First-principles data

Calculations on Ge4SiC5 [Cm] (+0.5% uniaxial strain along [010]) with r2SCAN yield an a of 16.99 Å, a lattice parameter b of 3.163 Å, a c-axis lattice parameter of 4.583 Å, a D_calc of 5.300 g/cc, a mean nearest-neighbor separation of 1.845 Å and a distance from germanium to the closest atom in its first coordination shell of 1.968 Å. With r2SCAN, we obtain for Zr2MnCu [Immm, orthorhombic] (-1.5% biaxial strain in the (001) plane) an a of 6.303 Å, a lattice parameter b of 6.350 Å, a c-axis lattice parameter of 13.10 Å, a D_calc of 7.624 g/cc, a mean nearest-neighbor separation of 2.744 Å and a distance from copper to the closest atom in its first coordination shell of 2.768 Å. Calculations on In3BP4 [Imm2, orthorhombic] (+2.4% biaxial strain in the (001) plane) with r2SCAN yield an a of 3.917 Å, a lattice parameter b of 12.24 Å, a c-axis lattice parameter of 7.830 Å, a D_calc of 4.240 g/cc, a mean nearest-neighbor separation of 2.306 Å and a distance from phosphorus to the closest atom in its first coordination shell of 1.786 Å. With PBE+U, we obtain for Li4NiBiO6 [C2/c, monoclinic] an a of 5.284 Å, a lattice parameter b of 9.131 Å, a c-axis lattice parameter of 10.08 Å and an angle between the a and c axes of the conventional cell of 101.3 deg. Calculations on VW3 [Immm, orthorhombic] (-1.6% biaxial strain in the (010) plane) with r2SCAN yield an a of 3.080 Å, a lattice parameter b of 4.491 Å, a c-axis lattice parameter of 8.679 Å, a D_calc of 16.66 g/cc, a mean nearest-neighbor separation of 2.654 Å and a distance from vanadium to the closest atom in its first coordination shell of 2.647 Å. Calculations on KVCl6 [F-43m, cubic] with HSE06 yield an a of 9.881 Å, a D_calc of 2.084 g/cc, a mean nearest-neighbor separation of 2.403 Å, a distance from potassium to the closest atom in its first coordination shell of 3.501 Å and a longest K bond length in the first coordination shell of 3.501 Å. Calculations on TaNbN [Cm, monoclinic] (-1.5% biaxial strain in the (001) plane) with r2SCAN yield an a of 5.220 Å, a lattice parameter b of 9.043 Å, a c-axis lattice parameter of 5.023 Å, a D_calc of 12.10 g/cc, a mean nearest-neighbor separation of 2.141 Å and a distance from tantalum to the closest atom in its first coordination shell of 2.130 Å. With r2SCAN, we obtain for Zr6MnSn2 [P-62m, hexagonal] an a of 7.998 Å, a c-axis lattice parameter of 3.492 Å, a D_calc of 7.208 g/cc, a mean nearest-neighbor separation of 2.836 Å, a distance from zirconium to the closest atom in its first coordination shell of 2.601 Å and a longest Zr bond length in the first coordination shell of 3.492 Å. With HSE06+D3, we obtain for AlSCl [R3m, rhombohedral] an a of 3.625 Å, a c-axis lattice parameter of 18.83 Å, a D_calc of 2.197 g/cc and a mean nearest-neighbor separation of 2.150 Å. As measured, AlSCl (orthorhombic) has a density of 1.87 g/cm³. Calculations on zinc(II) oxide [P3m1, trigonal] with r2SCAN yield an a of 3.237 Å, a c-axis lattice parameter of 15.72 Å, a D_calc of 5.685 g/cc, a mean nearest-neighbor separation of 1.975 Å, a distance from oxygen to the closest atom in its first coordination shell of 1.974 Å and a longest O bond length in the first coordination shell of 1.984 Å. Experiment gives ZnO (zincite, P63mc) a density of 5.68 g/cm³ (from specific gravity). With r2SCAN, we obtain for W3Pb [Pm-3n] (+1% biaxial strain in the (111) plane) an a of 5.190 Å, a D_calc of 18.03 g/cc, a mean nearest-neighbor separation of 2.670 Å, a distance from lead to the closest atom in its first coordination shell of 2.893 Å, a longest Pb bond length in the first coordination shell of 2.909 Å and an ε⊥ (normal to the (111) plane) of -1.186 %. With PBEsol, we obtain for Ni5PdGe3 [Amm2] an a of 3.009 Å, a lattice parameter b of 11.26 Å, a c-axis lattice parameter of 6.460 Å, a D_calc of 9.377 g/cc and a mean nearest-neighbor separation of 2.346 Å. Calculations on Cs2SnF2Br4 [C2/m] with HSE06 yield an a of 13.04 Å, a lattice parameter b of 7.738 Å, a c-axis lattice parameter of 7.726 Å, a D_calc of 3.865 g/cc, a mean nearest-neighbor separation of 2.500 Å and an angle between the a and c axes of the conventional cell of 125.1 deg. With r2SCAN, we obtain for tetragonal pentamolybdenum trisilicide an a of 9.650 Å, a c-axis lattice parameter of 4.896 Å, a D_calc of 8.217 g/cc, a mean nearest-neighbor separation of 2.508 Å, a distance from molybdenum to the closest atom in its first coordination shell of 2.448 Å and a longest Mo bond length in the first coordination shell of 3.231 Å. When it is measured, a = 9.62 Å (tI32) and the density is 8.24 g/cm³ (tetragonal). With r2SCAN, we obtain for Nb2Os3Sn2 [R3m, rhombohedral] (-3% uniaxial strain along [0001]) an a of 4.505 Å, a c-axis lattice parameter of 21.05 Å, a D_calc of 13.39 g/cc, a mean nearest-neighbor separation of 2.639 Å, a distance from tin to the closest atom in its first coordination shell of 2.617 Å and a longest Sn bond length in the first coordination shell of 3.318 Å. With HSE06+D3, we obtain for PS3F [Pc, monoclinic] an a of 5.970 Å, a lattice parameter b of 6.515 Å, a c-axis lattice parameter of 7.106 Å, a D_calc of 2.023 g/cc, a mean nearest-neighbor separation of 1.816 Å and an angle between the a and c axes of the conventional cell of 119.8 deg.